bare (111) face of Cu, one impact of a neutral 25 eV F atom, 0° off-normal, 0 K slab, initial line of flight 0.71 and 1.90 Å from two Cu atoms of the top layer, depth z positive into the slab from the outermost host atom by r2SCAN molecular dynamics (remark: one trajectory, not a mean) => distance from the projectile to the nearest atom at 23.3 fs 1.42 Å, distance from the projectile to the nearest atom at 29.8 fs 1.62 Å, distance from the projectile to the nearest atom at 41.6 fs 1.84 Å, distance from the projectile to the nearest atom at 53.7 fs 2.36 Å, distance from the projectile to the nearest atom at 66.5 fs 3.19 Å, distance from the projectile to the nearest atom at 80 fs 3.71 Å
HF$_{2}$⁻ attack on the Si-B bond of the SiF$_{3}$-BH$_{3}$⁻ cluster, a model of B-doped Si, in water, 3 extra explicit H2O, [etchant] = 1 M, associative pathway by LC-ωPBE-D3(BJ)/SMD//B3LYP-D4 (remark: this method missed its lab check; the change with temperature is unreliable; continuum solvation is poor at so high a charge) => decadic logarithm of the Eyring–Polanyi rate per bond in s⁻¹ at 80 °C with etchant at 1 mol dm⁻³ -4.8
α-cristobalite SiO2(101) with 4.9 single silanols per nm², band of the Si-O stretch of OH bonded to Si (2 modes per cell) at the reacting site before the step Hf-O-H* + GaMe3 → Hf-O-GaMe2* + CH4 (earlier: HfCl4 binds at O-H and loses Cl as HCl, then H2O replaces the grafted group's Cl with OH, releasing HCl (three times)), 1.6 nm² cell by r2SCAN+rVV10 (remark: not checked against measurements) => out-of-plane IR intensity per cell 110 km/mol
amorphous indium gallium oxide with an atomic In:Ga ratio of 1:5, O atom (bonded to 3 Ga; 3.45 Å from the defect) at an O vacancy holding one H (charge -1; as H on metal; the missing O was bonded to 3 Ga; nearest metals Ga at 1.7 Å, Ga at 1.8 Å, Ga at 2.2 Å, In at 3.2 Å and Ga at 3.4 Å) by DFT-r2SCAN (remark: such values missed their lab check; a learned potential made the glass; metals trap two of the electrons, and in HSE06 such forms are almost never as stable as charge +1) => ¹⁷O quadrupole coupling constant (C_Q) 5.94 MHz, EFG tensor asymmetry 0.45
monoclinic HfO$_{2}$, Y$_{Hf}$-Sn$_{Hf}$, charge -1, atom: Sn with 7 O at 1.99 to 2.56 Å, part of the defect by HSE06 ΔSCF on r2SCAN geometries (remark: such values missed their lab check, which had only other elements) => Sn 3d core-level shift with respect to Sn_Hf in the 0 charge state -0.28 eV
otherwise unpassivated Si(001)-(2×1), reaction SbH2* → SbH* + H* (decomposition of an adsorbed fragment; the group's H moves to a surface Si atom that is three or more bonds from its site, and its Sb atom bonds to a surface Si atom that is bonded to its site) at the two atoms of one dimer (Si-SbH2 and Si-H), surface supercell of 2.36 nm² by r2SCAN+rVV10 (remark: a bare dimer is flat rather than buckled in some state) => new H-Si bond length in the product 1.49 Å, new Sb-Si bond length in the product 2.60 Å
zero-bias MIM junction of FE Hf$_{0.5}$Zr$_{0.5}$O$_{2}$(001) (Pca2_1) with W(110) on both sides, thickness 8 cation layers, ordered alloy, bcc-W strained to the film's in-plane lattice, single domain, abrupt interfaces, cubic fluorite as the polarization reference, top interface enriched by 1/2 O per outermost cation, polarization pointing up by r2SCAN+rVV10 (remark: not checked against measurements) => out-of-plane electric field E$_{film}$ (negative if opposed to the polarization P) -0.2 MV/cm
InF3(01-12), ligand transfer F* + AlCl3 → Cl* + AlFCl2, which hands Cl to a top In atom (originally bonded to 6 F), 1.17 nm² cell by HSE06-D3(BJ)//r2SCAN+rVV10 (remark: not checked against measurements) => relative energy of the most stable bound configuration found, referenced to the separated reactants -3.10 eV, ΔE (most strongly bound state found → separated products) 2.50 eV
β-Si$_{3}$N$_{4}$, Ta$_{Si}$, q = -1 by DFT-r2SCAN (remark: the ground state's spin is unsure) => q$_{Bader}$(Si) averaged over 2 atoms 3.1 Å from the defect center 3.09 e, q$_{Bader}$(N) for one atom 3.2 Å from the defect center -2.35 e, q$_{Bader}$(Si) averaged over 3 atoms 3.3 Å from the defect center 3.08 e, q$_{Bader}$(N) for one atom 3.4 Å from the defect center -2.32 e, q$_{Bader}$(N) averaged over 2 atoms 4.3 Å from the defect center -2.30 e
reaction Ru(PhEt)(chd)* → Ru(PhEt)* + chd* on Ru(0001) precovered with 3.8 NH per nm², 1.59 nm² cell, PhEt: ethylbenzene, chd: 1,3-cyclohexadiene by harmonic transition-state theory on rev-vdW-DF2 (remark: this method missed its lab check on clean surfaces' barriers; the path may rise further; only an estimate, as no saddle converged; may be too fast, as any rise to the separated fragments isn't counted) => log10 k$_{fwd}$ (s⁻¹) at 200 °C -6.3, log10 k$_{fwd}$ (s⁻¹) at 300 °C -3.1, log10 k$_{fwd}$ (s⁻¹) at 400 °C -0.9, base-10 logarithm of the reaction probability per incident gas molecule at 300 °C, if not blocked by the layer -9.6
CF2 adsorbed on bare monoclinic ZrO2(001), coverage 0.93 per nm², intact by ωB97M-V//r2SCAN+rVV10 (remark: not checked against measurements; the surface is metastable, as it has a lower form; at best metastable, as a reacted form is lower in r2SCAN+rVV10; a bond of the surface opens) => E$_{ads}$ (negative for stable adsorption) -0.84 eV
cubic GaAs, H$_{i}$-As$_{Ga}$, charge 0, spin 1/2, about C3v symmetry, nucleus: As with 3 Ga at 2.45 to 2.46 Å and 1 As at 2.52 Å, with the most spin, mean of 3 alike by DD-PBE0 on HSE06 geometries (remark: this charge is never the stable one; the isotropic part lacks core polarization) => Fermi contact hyperfine constant of ⁷⁵As 110 MHz, ⁷⁵As anisotropic hyperfine constant b (A∥ = a + 2b) 57.8 MHz